Computed values

Within Boltzmann equation in r2SCAN+U, CrNbP4O14 (P1) (temperature: 600) is found to have an average phonon linewidth-to-frequency ratio at 600 K from the Boltzmann transport equation with r2SCAN+U of 3.34 % and a relative contribution of phonon coherences to the lattice thermal conductivity at 600 K (BTE, r2SCAN+U) of 26.39 %.

Within Boltzmann equation in r2SCAN+U, monoclinic Mo2FeBi3O12 (temperature: 600) is found to have an average phonon linewidth-to-frequency ratio at 600 K from the Boltzmann transport equation with r2SCAN+U of 6.88 % and a relative contribution of phonon coherences to the lattice thermal conductivity at 600 K (BTE, r2SCAN+U) of 54.71 %.